Calculated properties

Within r2SCAN, a (010) thin film of BiNa2Fr (~8 Å thick, indexed on the ordered crystal's axes, outermost Na replaced by Li) is found to have a calculated Eg of 0.78 eV.

the Mo8Ta(1 1 0) surface (I4/mmm, tetragonal) (slab thickness = 6.7 Å) was studied in r2SCAN, where its calculated Eg equals 0.00 eV.